Calculated properties

1. acetic acid adsorbed on α-cristobalite SiO2(101) with 4.9 OCH3 per nm², coverage 0.61 per nm², intact: r2SCAN+rVV10 (remark: not checked against measurements; distant slab atoms move, so it may depend on the cell's size) Ead (negative values indicate attraction to the surface) -0.62 eV
2. nickel monosilicide [Pnma, #62], pair of off-center substitutional O atoms on Ni sites, MnP type structure, 96-site supercell, 4.72 Å apart, on lattice sites 2.69 Å apart, sharing no host neighbours, each O beside 3 Si: RPBE on rescaled r2SCAN geometries (remark: not checked against measurements; may include binding to the vacancy beside O) pair binding energy (positive when binding is favorable) -0.053 eV
3. wurtzite ZnO doped with 25% Cd on the cation sites, Zn36Cd12O48 SQS (one configuration), (0001) film strained biaxially by -1%, homogeneous +P to -P or reverse switching through the layered hexagonal structure: r2SCAN (remark: the same calculation in r2SCAN+rVV10 missed its lab check; real films switch at far lower fields) Ec (intrinsic, max. path slope, forward) 36.0 MV/cm, theoretical intrinsic coercivity from the steepest slope of the polarization-reversal path, backward 34.9 MV/cm
4. Zn at the symmetric tilt GB in hcp Ru with boundary plane (11-21) and tilt axis [1-100], solute coverage 1.19 atoms/nm²: PBEsol (remark: the same calculation in r2SCAN missed its lab check) most negative segregation energy among the sites, from the most stable site in bulk Ru (negative = attractive) -0.62 eV
5. Si(110) covered with hydrogen except at the reacting site, band of the Si-H stretch of SiH2 bonded to two Si (2 modes per cell) at the reacting site before the step Si2H5* → SiH* + SiH4(g) (at two bonded surface atoms (Si-Si2H5 and Si-H)), in-plane cell area of 1.3 nm²: r2SCAN+rVV10 (remark: not checked against measurements) absolute IR intensity A per cell (E-field perpendicular to the surface) 2.8 km/mol
6. wurtzite-type AlN with magnesium substituted on 16.7% and silicon on 16.7% of the cation sites, (0001) film, biaxial strain ε = 0%, one Al32Mg8Si8N48 quasirandom cell, lowest-lying unconstrained +P to −P path found, 48 f.u.: HSE06 on r2SCAN+rVV10 geometries (remark: not checked against measurements) switching barrier Eb 85.5 meV per formula unit
7. SiH3CH3* → SiH2CH3* + H* elementary reaction on Si-terminated MnP-type RhSi ((011) facet, axes b < a < c) with an Rh precoverage of 20.2 per nm², in-plane cell area 1.58 nm²: optB88-vdW//rev-vdW-DF2 (remark: the same calculation in rev-vdW-DF2 missed its lab check on clean surfaces' barriers; the saddle has no imaginary mode on a rigid slab; the saddle is mainly another motion than the bond's breaking; further bonds break past the saddle; it binds differently on the clean surface) ΔΔE_TS (covered − clean, each vs. gas phase) -0.66 eV
8. aluminum nitride, S substitutional on N neighboring a missing Al atom, charge 0, spin 1, about Cs symmetry, nucleus: Al with 4 N at 1.88 to 1.89 Å, 1.88 Å from the atom with the most spin, mean of 2 alike: PBEsol on HSE06 geometries (remark: the isotropic part lacks core polarization) a_iso(²⁷Al) -12.2 MHz, ²⁷Al dipolar hyperfine coupling b (A∥ = a_iso + 2b) 0.46 MHz
9. Ir(111) slab with a p(2×2) array of O adatoms in threefold fcc positions (¼ monolayer), C atom (in C4H11NSi; bonded to 3 H and C; one of 2 alike) of reacted SiH3(NEt2) (split into C4H11NSi (on Ir and O), OH (with O from the slab, with no bond to the surface) and H (on Ir)), adsorbed at an areal density of 0.98/nm²: r2SCAN ΔSCF on r2SCAN+rVV10 geometries (remark: not checked against measurements; other products may be lower; the hole is probably overscreened in this small cell) core-level C 1s binding-energy shift (relative to C bonded to 3 H and C in gaseous SiH3(NEt2), after adding the adsorbate-free surface's work function) -0.17 eV, final-state (screening) part of the C 1s shift (relative to C bonded to 3 H and C in gaseous SiH3(NEt2), after adding the adsorbate-free surface's work function) -1.46 eV
10. 4H-SiC [P63mc], Sc on Si's site next to Si on C's site, in its lowest form at each charge: r2SCAN (remark: not checked against measurements) lowest diagonal component of the elastic dipole tensor in its principal axes, for charge state +1 and a Fermi level at the valence band edge (positive if it swells the crystal) 12.0 eV, intermediate principal component of the defect elastic dipole in charge state +1, Fermi energy at the valence-band maximum, positive for a defect that expands the host 28.5 eV, highest principal component of the elastic dipole tensor, P_max (charge state +1, Fermi level at the valence band maximum, positive for expansion of the host) 36.4 eV
11. gaseous Si(OSiH3), name: (siloxo)silicon: G0W0@ωB97X-D3(BJ)//ωB97X-D3(BJ) (remark: not checked against measurements) ionization energy of occupied level 13, counted from the highest, degenerate levels grouped 31.2 eV
12. GeTe [R3m], polar rhombohedral structure, in uniaxial strain normal to (11-20), lateral lattice held: r2SCAN longitudinal stiffness coefficient in the linear elastic regime 92 GPa